First-principles data

PET-MAD-S 1.6 (machine-learned potential) predicts that Cd₃Ir₄Si in #139 has a C44 of 32.94 GPa, a Poisson's ratio from the Hill-averaged bulk and shear moduli of 0.379, a polycrystalline longitudinal sound velocity of 4.024 km s⁻¹, a transverse elastic wave velocity in the polycrystal of 1.776 km s⁻¹ and a Debye temperature from elastic constants of 238.8 K. MACE-MPA-0 (machine-learned potential) predicts that ReS₈Ta₃ in #187 (remark: doubtful: it includes the strain energy of another functional's geometry) has a formation energy from the elements of -0.86 eV/atom. AM05 predicts that InTi₅ in #65 (-0.75% uniaxial strain parallel to [010]) has a near-Fermi-level density of states (DOS, window half-width ≈ 0.2 eV) of 1.380 states/eV per atom. r2SCANh predicts that YCuO3 in Pbcm has a theoretical direct gap Eg,dir of 2.367 eV. DFT-r2SCAN predicts that FeCu4S5 in I-4 has a near-Fermi-level density of states (DOS, window half-width ≈ 0.2 eV) of 0.676 states/eV per atom and a spin polarization near EF of 27.70 %. DFT-r2SCAN predicts that BaSrCl4 in P4/mmm (+1.6% biaxial strain in the (110) plane) has a directionally averaged hole effective mass (harmonic mean) of 1.149 m_0, an energy relative to the unstrained structure of 3.098 meV per atom and a ⟨σ∥⟩ (tension positive) of 1.101 GPa. DFT-PBEsol gives CoW₅ in #65 (-2.25% uniaxial strain parallel to [100]) a near-Fermi-level density of states (DOS, window half-width ≈ 0.2 eV) of 0.846 states/eV per atom, a spin polarization near EF of -30.78 %, a maximum site-projected spin moment of 1.205 Bohr magnetons, an energy relative to the unstrained structure of 7.641 meV per atom and a tension-positive uniaxial stress of -7.274 GPa. rev-vdW-DF2 gives BN₂Sc in #51 a directionally averaged hole effective mass (harmonic mean) of 0.594 m_0. PBEsol+DMFT predicts that CuIrO₄ in #109 has a theoretical band gap Eg of 0.00 eV. DFT-r2SCAN gives GaVO4 in C2/m (on the lattice of GaNbO4) (remark: doubtful) a CBM effective mass of 2.59 m_0. DFT-HSE06 predicts that ordered Mn₃Si₀.₅Ge₀.₅C in #121 (remark: doubtful: it relaxed to a cell whose proportions differ from the given one's by over 8%) has a net magnetization of 2.37 μB per atom. WC gives AcBi₂Li₂Na in #164 (remark: doubtful: the gap is so narrow that the bands may be inverted) a CBM effective mass of 0.32 m_0.